Simulation summary

GGA-PBEsol gives BiAg₄Sb (space group F-43m, no. 216) (remark: doubtful) an electronic density of states near the Fermi level (within about 0.4 eV) of 0.397 states/eV per atom.
GGA-PBEsol gives a neutral interstitial H atom in CoRu₃Sc₄ (space group I4/mmm, no. 139) (32-atom simulation cell) an electronic density of states near the Fermi level (within about 0.4 eV) of 0.803 states/eV per atom.